{"formula": "amorphous ZnGaInOx (Zn:Ga:In = 38:37:25)", "xc": "r²SCAN+rVV10", "remark": "a learned potential made the glass", "density ρ [g/cm^3]": 5.71}
{"formula": "amorphous Te0.72As0.22Ge0.06", "xc": "r²SCAN+rVV10", "remark": "a learned potential made the glass", "density ρ [g/cm^3]": 5.446, "Young modulus [GPa]": 17.874, "mean coordination": 2.453, "average nearest-neighbor bond length [Å]": 2.700, "ΔE_form [eV per atom]": 0.112}
{"formula": "amorphous Zn0.57Zr0.27W0.1Ga0.06O1.5", "xc": "r²SCAN+rVV10", "remark": "a learned potential made the glass", "density ρ [g/cm^3]": 5.781, "Young modulus [GPa]": 101.140, "average coordination number of the cations": 5.062, "average nearest-neighbor bond length [Å]": 2.021, "ΔE_form [eV per atom]": -2.367}
{"formula": "amorphous Te0.45Se0.35P0.15Ge0.05", "xc": "r²SCAN+rVV10", "remark": "a learned potential made the glass", "density ρ [g/cm^3]": 4.82}
{"formula": "amorphous Ti0.42Ta0.4Si0.11Ba0.07O2.13", "xc": "r²SCAN+rVV10", "remark": "a learned potential made the glass", "density ρ [g/cm^3]": 5.59}
{"formula": "amorphous Ta0.59Sc0.23Ti0.13La0.05O2.15", "xc": "r²SCAN+rVV10", "remark": "a learned potential made the glass", "density ρ [g/cm^3]": 6.661, "Young modulus [GPa]": 105.264, "average coordination number of the cations": 5.838, "average nearest-neighbor bond length [Å]": 2.031, "ΔE_form [eV per atom]": -3.255}
{"formula": "amorphous Si0.64La0.36O1.82", "xc": "r²SCAN+rVV10", "remark": "a learned potential made the glass", "density ρ [g/cm^3]": 4.003, "Young modulus [GPa]": 74.308, "average coordination number of the cations": 5.137, "average nearest-neighbor bond length [Å]": 2.069, "ΔE_form [eV per atom]": -3.283}
{"formula": "amorphous Y0.64Zr0.36O1.68", "xc": "r²SCAN+rVV10", "remark": "a learned potential made the glass", "density ρ [g/cm^3]": 5.288, "Young modulus [GPa]": 123.272, "average coordination number of the cations": 6.311, "average nearest-neighbor bond length [Å]": 2.235, "ΔE_form [eV per atom]": -3.784}
{"formula": "amorphous Si80Sr20 oxide", "xc": "a learned potential", "density ρ [g/cm^3]": 2.701, "number density [atoms/nm³]": 66.207, "average coordination number of the cations": 4.500}
{"formula": "amorphous As30Ge15Sb13Te42", "xc": "r²SCAN+rVV10", "remark": "a learned potential made the glass", "density ρ [g/cm^3]": 5.397, "Young modulus [GPa]": 22.624, "mean coordination": 2.787, "average nearest-neighbor bond length [Å]": 2.659, "ΔE_form [eV per atom]": 0.068}
{"formula": "amorphous Si0.67Zn0.27Sr0.06O1.67", "xc": "r²SCAN+rVV10", "remark": "a learned potential made the glass", "density ρ [g/cm^3]": 3.074, "Young modulus [GPa]": 65.561, "average coordination number of the cations": 4.188, "average nearest-neighbor bond length [Å]": 1.809, "ΔE_form [eV per atom]": -2.704}
{"formula": "amorphous O-Al-Si (25 at.% Al and 12.5 at.% Si, balance O)", "xc": "r²SCAN+rVV10", "remark": "a learned potential made the glass", "mass density [g/cm^3]": 2.79}
{"formula": "amorphous InZnOx (In:Zn = 82:18)", "xc": "r²SCAN+rVV10", "remark": "a learned potential made the glass", "density ρ [g/cm^3]": 6.707, "Young modulus [GPa]": 105.234, "average coordination number of the cations": 5.382, "average nearest-neighbor bond length [Å]": 2.139, "ΔE_form [eV per atom]": -1.731}
{"formula": "amorphous Fe0.7Co0.18B0.12", "xc": "r2SCAN", "remark": "a learned potential made the glass", "density ρ [g/cm^3]": 7.68}
{"formula": "amorphous S0.52Ge0.28Se0.2", "xc": "r²SCAN+rVV10", "remark": "a learned potential made the glass", "density ρ [g/cm^3]": 3.051, "Young modulus [GPa]": 14.322, "mean coordination": 2.560, "average nearest-neighbor bond length [Å]": 2.259, "ΔE_form [eV per atom]": -0.218}
{"formula": "44.9Bi₂O₃–36.2SiO₂–18.8TiO₂ glass (mol%)", "xc": "r²SCAN+rVV10", "remark": "a learned potential made the glass", "density ρ [g/cm^3]": 6.814, "Young modulus [GPa]": 59.361, "average coordination number of the cations": 5.041, "average nearest-neighbor bond length [Å]": 2.117, "ΔE_form [eV per atom]": -2.072}